Computed values

With r²SCAN + Boltzmann transport with a constant mean free path, we obtain for K3Hg11 (Immm) (r2SCAN structure, axes a < b < c) (remark: not checked against measurements) a three-axis average of the transverse orbital MR at a field-mean free path product of 100 T nm of 7.2 %, a three-axis average of the transverse orbital MR at a field-mean free path product of 1000 T nm of 130 %, an orbital contribution to the longitudinal magnetoresistance at Bλ = 100 T nm, averaged over x, y and z of 4.0 % and an orbital contribution to the longitudinal magnetoresistance at Bλ = 1000 T nm, averaged over x, y and z of 47 %.
With ωB97M-V//ωB97X-D3(BJ), we obtain for the gas-phase dissociative ionization e⁻ + Me2SO → CH3SO + CH3⁺ + 2 e⁻ (parent molecule: dimethyl sulfoxide) (remark: not checked against measurements) a thermochemical threshold Eth(0 K) of 11.96 eV.
With rev-vdW-DF2, we obtain for the reaction cymene* + O* → cyclo[C(CH(CH2)(CH3))CHCHC(CH3)CHCH]* + OH* on Ru(10-15) (cymene: p-cymene) a TS C···H distance (bond cleavage) of 1.52 Å, a H-O separation at the saddle point for the nascent bond of 1.23 Å, an absolute value of the transition-state imaginary frequency, frozen slab of 1408 cm-1, a net Bader charge of the adsorbate at the transition state of -1.03 e and a ΔE_ZPE‡ for the forward reaction of -0.17 eV.
With B2GP-PLYP-D3(BJ)//ωB97X-D3(BJ), we obtain for the gas-phase dissociative electron attachment e⁻ + ZnMe(NC4H8) → ZnMe + NC4H8⁻ (ligand: pyrrolidino) (remark: not checked against measurements) a thermochemical threshold Eth(0 K) of 2.43 eV.
With r²SCAN ΔSCF, we obtain for a Zn atom (neighbours O at 2.02 and 2.09 Å; H at 1.63 and 1.70 Å; nearest metal Ga at 3.08 Å; 1.54 Å from the defect) at an O vacancy holding two H (charge 0; as two H on metals; the missing O was bonded to 1 Ga and 2 Zn; nearest metals Zn at 1.5 Å, Zn at 2.7 Å, Zn at 2.8 Å, Zn at 3.5 Å and Ga at 3.5 Å) in InGaZnO₄ with an amorphous structure (remark: not checked against measurements; a learned potential made the glass; the structure isn't a minimum in HSE06; includes a lasting rearrangement of the glass) a Zn 2p XPS binding energy shift vs. the mean over Zn atoms in the defect-free film of 0.48 eV.
Calculations on SrSnO₃ perovskite ((001) film at +1% biaxial strain, space group Pnma) with HSE06 on r²SCAN+rVV10 geometries (remark: not checked against measurements) yield a calculated energy gap of 3.49 eV.
Calculations on AlCl₃ adspecies on the Al termination of Al₃Ti(110) with rev-vdW-DF2 (remark: this method missed its lab check) yield a chemisorption or physisorption energy (negative if bound) of -2.06 eV and a reaction energy of formation from solid aluminum, gaseous HCl and gaseous H₂ of -5.07 eV.
Calculations on Ti on the Al sublattice at the Σ5 (210)[001] symmetric tilt GB of Cu3Au-type Al₃Sc (substituting for Al 2.9 Å from the boundary plane, one solute atom per 1.12 nm²) with r²SCAN (remark: not checked against measurements) yield a ΔE_seg from a substitutional site in bulk Al₃Sc (negative = attractive) of -0.43 eV.
With r²SCAN+rVV10, we obtain for H-passivated Si(111) (one H per top Si atom) in which 7.8 H/nm² have been swapped for I (1.15 nm² cell) (remark: from a provisional projection) an initial-state average ICOHP of the back bonds to Si left unbroken, for surface Si that gains 1 added I neighbors of -5.55 eV and a mean ICOHP of the intact Si–Si back bonds after modification, for surface Si bonded to 1 added I of -5.49 eV.
With RPBE on rescaled rev-vdW-DF2 geometries, we obtain for Ti(0001) with one Ti atom 2.2 Å below the surface replaced by C (remark: the same calculation in rev-vdW-DF2 missed its lab check on pure metals; magnetic, but relaxed without spin; a whole plane shifted sideways, so it may depend on the slab's size; metastable, as a structure with a displaced host atom lies over 1 eV lower; reference state: metastable, as a structure with a displaced host atom lies over 1 eV lower) a ΔE_seg (this site minus the equivalent site at 4.5 Å depth) of -0.18 eV.
With r²SCAN, we obtain for a free-standing 1.78 nm thick (111) film of Ir (Fm-3m) (8 atomic layers, with 7.8 N atoms/nm² adsorbed in an ordered layer on the top face, 300 K, current along [10-1], by projection on atomic spheres) (remark: the adsorbed layer is unstable against desorbing as molecules) a G_ads/G_total (ballistic, adsorbed N) of 1.1 %, a fraction of the ballistic conductance carried by layer 1 from the top of 10.3 %, a fraction of the ballistic conductance carried by layer 2 from the top of 12.6 %, a fraction of the ballistic conductance carried by layer 3 from the top of 11.1 %, a fraction of the ballistic conductance carried by layer 4 from the top of 11.6 % and a fraction of the ballistic conductance carried by layer 5 from the top of 12.2 %.
Calculations on anatase TiO2 with 1 Ba for Ti and 2 interstitial H in 8 formula units (lowest arrangement found, stress-free, space group Cm, the ideal anatase cell's axes a ≤ b) with PBEsol on r²SCAN+rVV10 geometries (remark: not checked against measurements) yield an average Born effective charge of O along the a axis of -2.88 e, a mean Born charge of oxygen in the b direction of -2.89 e, a mean cc component of the Born effective charge tensor of O of -2.70 e, an average Born effective charge of H along the a axis of 0.47 e, a mean Born charge of hydrogen in the b direction of 0.52 e and a mean cc component of the Born effective charge tensor of H of 0.37 e.